Computed values

gaseous GeH3(NHtBu) (name: (tert-butylamino)germane) was studied in binary-encounter-Bethe (BEB) theory on G0W0 levels//ωB97X-D3(BJ) (remark: not checked against measurements), where its total electron impact ionisation cross-section at 10 eV equals 0.168 Å², its total electron impact ionisation cross-section at 12 eV equals 0.519 Å², its total electron impact ionisation cross-section at 15 eV equals 2.55 Å², its total electron impact ionisation cross-section at 20 eV equals 6.97 Å², its total electron impact ionisation cross-section at 30 eV equals 13.3 Å² and its total electron impact ionisation cross-section at 50 eV equals 18.1 Å².

Within binary-encounter-Bethe (BEB) theory on G0W0 levels//ωB97X-D3(BJ), gaseous SiH(NHtBu) (name: (tert-butylamido)hydridosilicon) (remark: not checked against measurements) is found to have a total electron impact ionisation cross-section at 10 eV of 0.436 Å², a total electron impact ionisation cross-section at 12 eV of 1.26 Å², a total electron impact ionisation cross-section at 15 eV of 3.22 Å², a total electron impact ionisation cross-section at 20 eV of 7.40 Å², a total electron impact ionisation cross-section at 30 eV of 13.2 Å² and a total electron impact ionisation cross-section at 50 eV of 17.5 Å².